{"formula": "Mn2Fe3Al4", "sg": "I4/mmm", "case": "no spin", "xc": "r2SCAN meta-GGA", "volume [Å³/atom]": 11.4}
{"formula": "Ti6N5", "sg": "C2/m, monoclinic", "xc": "linear response in r2SCAN", "electron-phonon coupling λ in r2SCAN": 0.50}
{"formula": "Li4Ti9O20", "sg": "I41/a, tetragonal", "xc": "r2SCAN+U", "volume [Å³/atom]": 11.1}
{"formula": "pašavaite (Pd3Pb2Te2)", "xc": "HSE06 hybrid DFT", "calculated band gap [eV]": 0.00}
{"formula": "magnesium nitride chloride", "sg": "R-3m, rhombohedral", "xc": "AFQMC on cohesion (against r2SCAN)", "correction by AFQMC to the cohesive energy [eV per atom]": -0.01}
{"formula": "Rb2KInF6", "sg": "Fm-3m, cubic", "xc": "r2SCAN meta-GGA", "shear modulus [GPa]": 14, "Young's modulus [GPa]": 38}
{"formula": "Sc2CuSi3", "sg": "Fmmm, orthorhombic", "xc": "r2SCAN meta-GGA", "density [g/cm³]": 4.00, "energy above competing phases [meV/atom]": 17, "cohesive energy [eV/atom]": 4.97, "states at Fermi level [per eV per atom]": 0.29}
{"formula": "rubidium thulium double tungstate", "sg": "P-3m1, trigonal", "xc": "HSE06 hybrid DFT", "formation energy [eV/atom]": -2.59}